DFT results

Mg replacing Al at the Σ5 (310) symmetric tilt boundary about [001] in the θ phase CuAl2, substituting for Al 1.5 Å from the boundary plane, one solute atom per 0.91 nm² by r²SCAN (remark: not checked against measurements) → segregation energy from a substitutional site in bulk CuAl2 (negative if bound) -0.17 eV